DFT results

Calculations on Ag2MoO4 (Fd-3m) with r2SCAN+U yield a crystal density of 6.20 g/cm³ and a ΔE vs. competing phases of -22 meV/atom. In the lab, it shows a density of 6.18 g/cm³ (cubic, 298 K).
Calculations on AuBa2P (Cmcm) with r2SCAN+rVV10 yield a crystal density of 5.95 g/cm³, a ΔE vs. competing phases of 132 meV/atom, a cohesion energy of 3.92 eV per atom and an electronic DOS g(EF) of 0.43 per eV per atom.
Calculations on BaMgPt2O6 (C2/m) with r2SCAN yield a crystal density of 7.14 g/cm³, a ΔE vs. competing phases of -23 meV/atom and a cohesion energy of 4.91 eV per atom.
With PBEsol, we obtain for Ga2Zn2ScDy (P3m1) a crystal density of 7.32 g/cm³ and an electronic DOS g(EF) of 0.18 per eV per atom.
Calculations on LaB3O6 (C2/c) with r2SCAN yield a crystal density of 4.20 g/cm³ and a cohesion energy of 6.93 eV per atom. Measurements on LaB3O6 (C2/c) find a density of 4.219 g/cm³ (single crystal, calculated from X-ray cell).
Calculations on Be3SiAs2Te2 (Cmm2) with r2SCAN yield a crystal density of 4.62 g/cm³, a ΔE vs. competing phases of 94 meV/atom and a cohesion energy of 3.58 eV per atom.
With r2SCAN+rVV10, we obtain for Cd3Cs4Te7 (Cm) a crystal density of 5.04 g/cm³, a ΔE vs. competing phases of 51 meV/atom and a cohesion energy of 2.60 eV per atom.
With r2SCAN, we obtain for Nb7Si2N10 (P63/mmc) a crystal density of 6.84 g/cm³, a ΔE vs. competing phases of 43 meV/atom, a cohesion energy of 6.65 eV per atom and an electronic DOS g(EF) of 0.19 per eV per atom.
With r2SCAN, we obtain for Mo2Zr2GeC3 (P63/mmc) a crystal density of 7.69 g/cm³, a ΔE vs. competing phases of 32 meV/atom, a cohesion energy of 6.71 eV per atom and an electronic DOS g(EF) of 0.54 per eV per atom.
Calculations on Tc2MoSi (P4/mmm) with PBEsol yield a crystal density of 9.67 g/cm³, a ΔE vs. competing phases of 101 meV/atom and an electronic DOS g(EF) of 0.47 per eV per atom.
Calculations on BiCoTi (F-43m) with r2SCAN yield a crystal density of 9.77 g/cm³, a ΔE vs. competing phases of 1 meV/atom and a cohesion energy of 4.17 eV per atom.
Calculations on Mo2Nb2C3 (C2/c) with r2SCAN yield a crystal density of 8.15 g/cm³, a cohesion energy of 7.08 eV per atom and an electronic DOS g(EF) of 0.364 per eV per atom.
Calculations on Ag3Pt13 (P-6m2) with r2SCAN yield a crystal density of 19.05 g/cm³, a ΔE vs. competing phases of 60 meV/atom, a cohesion energy of 5.12 eV per atom and an electronic DOS g(EF) of 0.98 per eV per atom.
With r2SCAN, we obtain for Al4GeAs2Se (P-42m) a crystal density of 3.65 g/cm³ and a cohesion energy of 3.84 eV per atom.
With r2SCAN+rVV10, we obtain for TaDy2NaO6 (R3) a crystal density of 7.88 g/cm³ and a ΔE vs. competing phases of 73 meV/atom.
Calculations on Zr4CN3 (P-3m1) with r2SCAN yield a crystal density of 6.92 g/cm³, a ΔE vs. competing phases of 156 meV/atom, a cohesion energy of 7.18 eV per atom and an electronic DOS g(EF) of 0.21 per eV per atom.